Calculated properties

Im-3m Li(110) on P6/mmm FeSn(10-10), fit 2 by r2SCAN+rVV10 -> work of separation 1.81 J/m², shortest distance across 2.64 Å, contact potential -1.02 eV
cubic SiGe(110) grown on cubic RbCl(100), coincidence cell 4 by r2SCAN+rVV10 -> work of separation 0.193 J/m², shortest distance across 3.37 Å, interface dipole 0.521 eV
orthorhombic AlGaN2(010) [wurtzite (10-10)] grown on cubic MgS(100), coincidence cell 2 by r2SCAN+rVV10 -> work of separation 0.939 J/m², shortest distance across 2.14 Å, interface dipole 0.455 eV
tetragonal NbPd3(001) grown on cubic Au(100) by r2SCAN+rVV10 -> work of separation 3.72 J/m², shortest distance across 2.67 Å, contact potential -0.361 eV
tetragonal Ta3B2(100) grown on cubic SnTe(100) by r2SCAN+rVV10 (remark: this method failed a lab check: work of separation) -> work of separation 2.92 J/m²
cubic ZnGa2O4(100) grown on cubic Th3P4(100) by r2SCAN+rVV10 -> work of separation 2.58 J/m², shortest distance across 2.14 Å, interface dipole 2.02 eV
Fm-3m Pb(111) on C2/m MnPS3(001) by r2SCAN+rVV10 (remark: this method failed a lab check: work of separation) -> work of separation 0.341 J/m²
Fdd2 Ba3P4(100) on C2/m AlNbO4(001) by r2SCAN+rVV10 -> work of separation 0.492 J/m², shortest distance across 2.40 Å, interface dipole -0.235 eV
tetragonal TiAl3(001) grown on orthorhombic Gd3GaO6(110) by r2SCAN+rVV10 (remark: this method failed a lab check: work of separation) -> work of separation 1.51 J/m²
cubic Ca(110) grown on orthorhombic Ca3VN3(001) by r2SCAN+rVV10 (remark: this method failed a lab check: work of separation) -> work of separation 1.11 J/m²
tetragonal In(001) grown on hexagonal Os(0001), coincidence cell 2 by r2SCAN+rVV10 -> work of separation 2.92 J/m², shortest distance across 2.74 Å, contact potential -1.41 eV
cubic PbS(110) grown on orthorhombic ZrO2(110) by r2SCAN+rVV10 -> work of separation 0.888 J/m², shortest distance across 2.32 Å, interface dipole 0.500 eV
orthorhombic In4Se3(010) grown on cubic InP(110) by r2SCAN+rVV10 -> work of separation 0.549 J/m², shortest distance across 2.63 Å, interface dipole -0.320 eV
tetragonal Nb3B2(100) grown on hexagonal WC(10-10) by r2SCAN+rVV10 -> work of separation 5.10 J/m², shortest distance across 1.51 Å, contact potential -0.925 eV
orthorhombic Sr2PdO3(101) grown on trigonal ZrSe2(0001) by r2SCAN+rVV10 -> work of separation 0.771 J/m², shortest distance across 3.12 Å
cubic ThP(100) grown on orthorhombic Na2PtO2(001), coincidence cell 2 by r2SCAN+rVV10 (remark: this method failed a lab check: work of separation) -> work of separation 1.02 J/m²
tetragonal Ni3P(110) grown on cubic Ni(111) by r2SCAN+rVV10 -> work of separation 3.50 J/m², shortest distance across 2.26 Å, contact potential -0.0860 eV
tetragonal Cu2ZnSiTe4(001) grown on orthorhombic Sb2Se3(100) by r2SCAN+rVV10 -> work of separation 0.309 J/m², shortest distance across 2.39 Å, interface dipole 0.335 eV
P63/mmc WSe2(0001) on P63/mmc MoSe2(0001), fit 2 by r2SCAN+rVV10 -> work of separation 0.319 J/m², shortest distance across 3.51 Å, interface dipole -0.0289 eV
trigonal Hf2N2S(0001) grown on monoclinic Te2O5(100), coincidence cell 3 by r2SCAN+rVV10 -> work of separation 0.986 J/m², shortest distance across 1.94 Å, interface dipole -2.20 eV
Pnma PtSi(100) on Pmn21 Te2SO7(110) by r2SCAN+rVV10 (remark: this method failed a lab check: work of separation) -> work of separation 1.49 J/m²
rhombohedral MoS2(0001) grown on tetragonal BaTiO3(100) by r2SCAN+rVV10 -> work of separation 0.530 J/m², shortest distance across 2.83 Å, interface dipole -0.280 eV
trigonal Ta2C(0001) grown on orthorhombic Ru2Si(001), coincidence cell 4 by r2SCAN+rVV10 -> work of separation 5.34 J/m², shortest distance across 2.44 Å, contact potential 0.342 eV
TiN(001)/TiO2-ended BaTiO3(001) (cubic perovskite type) stack by r2SCAN+rVV10 (remark: this method failed a lab check: a work of adhesion's change between two substrates) -> work of separation 1.74 J/m², work of adhesion (at most twice the metal's surface energy) 1.74 J/m², contact angle 91.4 degrees